First-principles data

crystal	space group	theory	thermal pressure coefficient at 300 K (r2SCAN) [MPa/K]
BiAuNa2	Cmcm	r2SCAN	2.47